Ca6NbO8 (Fm-3m, #225) by r²SCAN shifted to the HSE06 gap => coefficient of direct absorption for 589 nm light 0.036 per μm, ideal solar cell efficiency for a 0.5 μm thick absorber with direct absorption only 11.8 %
TbCu3Fe4O12 (Im-3) by r²SCAN+U shifted to the HSE06 gap => coefficient of direct absorption for 589 nm light 2.9 per μm, ideal solar cell efficiency for a 0.5 μm thick absorber with direct absorption only 21.1 %
PaIrSn (F-43m, #216) by r²SCAN shifted to the HSE06 gap => coefficient of direct absorption for 589 nm light 44 per μm, ideal solar cell efficiency for a 0.5 μm thick absorber with direct absorption only 24.6 %
FrTlCl3 (Fm-3m, #225) by r²SCAN+rVV10 shifted to the HSE06 gap => coefficient of direct absorption for 589 nm light 0.00 per μm, ideal solar cell efficiency for a 0.5 μm thick absorber with direct absorption only 11.9 %
AgAt (F-43m) by r²SCAN shifted to the HSE06 gap + SOC => coefficient of direct absorption for 589 nm light 8.5 per μm, ideal solar cell efficiency for a 0.5 μm thick absorber with direct absorption only 23.5 %
CrSbSe (P213, #198) by r²SCAN shifted to the HSE06 gap => coefficient of direct absorption for 589 nm light 37 per μm, ideal solar cell efficiency for a 0.5 μm thick absorber with direct absorption only 19.7 %
Zr3Pd3Sb4 (I-43d, #220) by r²SCAN shifted to the HSE06 gap => coefficient of direct absorption for 589 nm light 72 per μm, ideal solar cell efficiency for a 0.5 μm thick absorber with direct absorption only 21.2 %
Cs2TcI6 (Fm-3m, #225) by r²SCAN+rVV10 shifted to the HSE06 gap => coefficient of direct absorption for 589 nm light 0.89 per μm, ideal solar cell efficiency for a 0.5 μm thick absorber with direct absorption only 18.3 %
Th6IrCl15 (Im-3m, #229) by r²SCAN+rVV10 shifted to the HSE06 gap => coefficient of direct absorption for 589 nm light 12 per μm, ideal solar cell efficiency for a 0.5 μm thick absorber with direct absorption only 22.4 %
half-Heusler TiPtGe by r²SCAN shifted to the HSE06 gap => coefficient of direct absorption for 589 nm light 0.00 per μm, ideal solar cell efficiency for a 0.5 μm thick absorber with direct absorption only 6.5 %
Cs3NbPo4 (I-43m, #217) by r²SCAN+rVV10 shifted to the HSE06 gap => coefficient of direct absorption for 589 nm light 9.8 per μm, ideal solar cell efficiency for a 0.5 μm thick absorber with direct absorption only 28.8 %
cubic K3Sb (Fm-3m) by r²SCAN+rVV10 shifted to the HSE06 gap => coefficient of direct absorption for 589 nm light 6.9 per μm, ideal solar cell efficiency for a 0.5 μm thick absorber with direct absorption only 30.8 %
Cs3Re4O4(PO4)3 (P-43m, #215) by r²SCAN shifted to the HSE06 gap => coefficient of direct absorption for 589 nm light 2.9 per μm, ideal solar cell efficiency for a 0.5 μm thick absorber with direct absorption only 17.8 %
Ag4Cu6F19 (I23, #197) by r²SCAN shifted to the HSE06 gap => coefficient of direct absorption for 589 nm light 27 per μm, ideal solar cell efficiency for a 0.5 μm thick absorber with direct absorption only 23.3 %
Ba4TiAs4 (P-43n, #218) by r²SCAN+rVV10 shifted to the HSE06 gap => coefficient of direct absorption for 589 nm light 25 per μm, ideal solar cell efficiency for a 0.5 μm thick absorber with direct absorption only 29.6 %
Cs4(O2)6Cl (Im-3, #204) by r²SCAN shifted to the HSE06 gap => coefficient of direct absorption for 589 nm light 0.00 per μm, ideal solar cell efficiency for a 0.5 μm thick absorber with direct absorption only 22.0 %
CdZn3Te4 (P-43m, #215) by r²SCAN shifted to the HSE06 gap + SOC => coefficient of direct absorption for 589 nm light 2.4 per μm, ideal solar cell efficiency for a 0.5 μm thick absorber with direct absorption only 24.4 %
Cs4PbU3S12 (Im-3m, #229) by r²SCAN shifted to the HSE06 gap + SOC => coefficient of direct absorption for 589 nm light 25 per μm, ideal solar cell efficiency for a 0.5 μm thick absorber with direct absorption only 30.8 %
Tl2UZrO6 (Fm-3m, #225) by r²SCAN shifted to the HSE06 gap => coefficient of direct absorption for 589 nm light 0.081 per μm, ideal solar cell efficiency for a 0.5 μm thick absorber with direct absorption only 15.7 %
NaEuIrH6 (F-43m) by r²SCAN shifted to the HSE06 gap => coefficient of direct absorption for 589 nm light 15 per μm, ideal solar cell efficiency for a 0.5 μm thick absorber with direct absorption only 25.0 %
Ba6AmO8 (Fm-3m) by r²SCAN shifted to the HSE06 gap => coefficient of direct absorption for 589 nm light 0.00 per μm, ideal solar cell efficiency for a 0.5 μm thick absorber with direct absorption only 7.2 %
Li2ZnGe (F-43m, #216) by r²SCAN shifted to the HSE06 gap => coefficient of direct absorption for 589 nm light 49 per μm, ideal solar cell efficiency for a 0.5 μm thick absorber with direct absorption only 3.3 %
cubic double perovskite Cs2AgSbI6 by r²SCAN+rVV10 shifted to the HSE06 gap => coefficient of direct absorption for 589 nm light 23 per μm, ideal solar cell efficiency for a 0.5 μm thick absorber with direct absorption only 7.0 %
SrCaAgBi (F-43m, #216) by r²SCAN+rVV10 shifted to the HSE06 gap => coefficient of direct absorption for 589 nm light 38 per μm, ideal solar cell efficiency for a 0.5 μm thick absorber with direct absorption only 0.6 %
RuOClF (Imm2, #44) by r²SCAN+rVV10 shifted to the HSE06 gap => coefficient of direct absorption for 589 nm light 0.00 per μm, ideal solar cell efficiency for a 0.5 μm thick absorber with direct absorption only 16.8 %
Rb2NaTiCl6 (Immm, #71) by r²SCAN+U+rVV10 shifted to the HSE06 gap => coefficient of direct absorption for 589 nm light 0.00 per μm, ideal solar cell efficiency for a 0.5 μm thick absorber with direct absorption only 1.5 %
RaSrBiFeO6 (F-43m) by r²SCAN+U shifted to the HSE06 gap => coefficient of direct absorption for 589 nm light 0.60 per μm, ideal solar cell efficiency for a 0.5 μm thick absorber with direct absorption only 12.8 %
pyrochlore Sn2Ta2O7 by r²SCAN shifted to the HSE06 gap => coefficient of direct absorption for 589 nm light 0.00 per μm, ideal solar cell efficiency for a 0.5 μm thick absorber with direct absorption only 12.3 %
Ca3BiBr3 (Pm-3m, #221) by r²SCAN shifted to the HSE06 gap + SOC => coefficient of direct absorption for 589 nm light 3.9 per μm, ideal solar cell efficiency for a 0.5 μm thick absorber with direct absorption only 23.9 %
(NH4)2SeBr6 (Fm-3m, #225) by r²SCAN+rVV10 shifted to the HSE06 gap => coefficient of direct absorption for 589 nm light 0.00 per μm, ideal solar cell efficiency for a 0.5 μm thick absorber with direct absorption only 9.0 %
Cs2SrPuO6 (Fm-3m) by r²SCAN shifted to the HSE06 gap => coefficient of direct absorption for 589 nm light 0.00 per μm, ideal solar cell efficiency for a 0.5 μm thick absorber with direct absorption only 5.8 %
NaBa4Re3O12 (Im-3m, #229) by r²SCAN shifted to the HSE06 gap => coefficient of direct absorption for 589 nm light 110 per μm, ideal solar cell efficiency for a 0.5 μm thick absorber with direct absorption only 28.1 %